We ran SCAN0 on Cu4Si2SeS5 (Cm) and found that its calculated electronic band gap is 3.26 eV.